The (010) surface of monoclinic La2Mo2C3 (space group #12) (6.9 Å thick film) was studied in PET-MAD-S 1.6 (machine-learned potential), where its γ_surf equals 1.72 J m⁻². Within DFT-LDA, a tin atom occupying an indium lattice site in Ti2InN MAX phase (site fraction 1/8) (remark: doubtful: it includes the strain energy of another functional's geometry) is found to have a ΔE_sub of -0.04 eV. Within DFT (PBEsol), orthorhombic MgSi2O5 (space group #63) is found to have a heat of formation of -2.68 eV per atom. ZrTa3C4 (space group R-3m) was studied in DFT (PBEsol), where its mean density of states in a window of roughly ±0.4 eV centred on EF equals 0.294 states/eV per atom. Within r²SCAN+rVV10, monoclinic Sc4CoSb (space group #15) is found to have a heat of formation of -0.53 eV per atom. Within BEEF-vdW, an arsenic atom occupying a selenium lattice site (site 1 of 4) in trigonal HfSeTe (space group #156) (site fraction 1/16) is found to have a mean density of states in a window of roughly ±0.4 eV centred on EF of 0.235 states/eV per atom. Within r2SCAN meta-GGA, tetragonal Ag4Sn (space group #87) is found to have an a-axis length of 6.585 angstrom, a unit-cell edge length c of 4.260 angstrom, a mass density of 9.892 g/cm3, a mean nearest-neighbour distance of 2.908 angstrom and a shortest nearest-neighbor distance of 2.904 angstrom. As measured, Ag4Sn (Mg type (hP2), P63/mmc) has a density of 10 g/cm³. A gallium atom occupying an iron lattice site in rhombohedral FeZnSn2O6 (space group #146) (site fraction 1/4) was studied in HSE12, where its net spin magnetisation per cell equals 12 Bohr magnetons and its largest local magnetic moment (spin contribution) equals 3.571 Bohr magnetons. delafossite AgInO2 was studied in r2SCAN meta-GGA, where its theoretical maximum bandgap in the neighbourhood of the Fermi energy equals 0.727 eV and its theoretical energy separation between the highest filled and lowest empty states equals 0.727 eV. Experimentally, it has a band gap of 2.0 eV. A barium atom occupying a strontium lattice site in trigonal SrAuSi (space group #164) (site fraction 1/18) was studied in r²SCAN+SOC, where its mean density of states in a window of roughly ±0.4 eV centred on EF equals 0.545 states/eV per atom. An iron atom occupying a cobalt lattice site in cubic ZrCoNiSn (space group #216) (site fraction 1/8) was studied in r²SCAN+rVV10, where its spin polarisation in the vicinity of the Fermi level equals -52.70 %, its net spin magnetisation per cell equals 14.5 Bohr magnetons and its largest local magnetic moment (spin contribution) equals 1.986 Bohr magnetons. Within r2SCAN meta-GGA, the (110) surface of tetragonal TiNi2Ga (space group #123) (8.5 Å thick film) is found to have a work function φ of 4.28 eV. A tin atom occupying a zirconium lattice site (next to 2 C and 4 N) in tetragonal HfZrCN (space group #99) (site fraction 1/12) was studied in HSE06 hybrid DFT, where its mean density of states in a window of roughly ±0.4 eV centred on EF equals 0.191 states/eV per atom. A neutral missing gold atom in orthorhombic Au4In5Sn3 (space group #42) (24-atom cell, μi = μi(pure element)) was studied in PBEsol+D3(BJ) (remark: doubtful: it includes the strain energy of another functional's geometry), where its formation energy equals 1.46 eV. The (11-20) surface of rhombohedral BaNiGe2 (space group #166) (14.2 Å thick film) was studied in MACE-MPA-0 (machine-learned potential), where its γ_surf equals 0.58 J m⁻². Within r2SCAN meta-GGA, monoclinic Co2PdPtNi8 (space group #12) is found to have a mean atomic volume of 11.5 Å3/atom. A neutral missing sulfur atom (next to 2 Mo and 1 Zr) in orthorhombic ordered ZrW0.5Mo0.5S4 (space group #25) (24-atom cell, μi = μi(pure element)) was studied in PET-MAD-S 1.6 (machine-learned potential) (remark: doubtful: it includes the strain energy of another functional's geometry), where its formation energy equals 2.83 eV. Within HISS, a neutral Ni-on-Zn antisite (next to 1 Ni, 2 Y and 9 Zn) in YNiZn11 (space group P-1) (26-atom cell) is found to have a mean density of states in a window of roughly ±0.4 eV centred on EF of 0.317 states/eV per atom. The (11-20) surface of hexagonal BaCuSb (space group #194) (9.1 Å thick film) was studied in N12-SX, where its electron affinity equals 2.12 eV. A niobium atom occupying an iridium lattice site in L10 VIr (site fraction 1/16) was studied in HSE06 hybrid DFT (remark: doubtful: it includes the strain energy of another functional's geometry), where its ΔE_sub equals 0.20 eV. Within r2SCAN meta-GGA, the (110) surface of Hf8Sn (space group I4/mmm) (13.4 Å film) is found to have a mean nearest-neighbour distance of 3.042 angstrom, a film thickness (nucleus to nucleus) of 11.04 angstrom and a shortest nearest-neighbor distance of 3.005 angstrom. A tellurium atom occupying a chlorine lattice site in orthorhombic Ag2ClF2 (space group #70) (site fraction 1/6) was studied in SevenNet-l3i5 (machine-learned potential), where its ΔE_sub equals 0.41 eV. A chlorine atom occupying an iodine lattice site in orthorhombic ZrIBr2 (space group #38) (site fraction 1/8) was studied in r²SCAN+D3(BJ), where its ΔE_sub equals -0.93 eV. The (100) surface of Zr4RhGa (space group I422) (6.6 Å film) was studied in r2SCAN meta-GGA, where its γ_surf equals 1.90 J m⁻².